Calculated properties

SrHI in P4/nmm, #129 / r2SCAN+rVV10 (remark: without LO-TO splitting) / ω_max(Γ): 909 cm⁻¹
PF5 in I4/m, #87 / r2SCAN+rVV10 (remark: has imaginary modes; without LO-TO splitting) / ω_max(Γ): 959 cm⁻¹